Computed values

Pd (111) on a CaWO4 (001) (scheelite type) substrate by r2SCAN+rVV10 (remark: this method failed a lab check: a work of adhesion's change between two substrates) -> W_sep 0.70 J/m^2, work of adhesion (limited to the metal's work of cohesion) 0.70 J/m^2, contact angle θ 129 °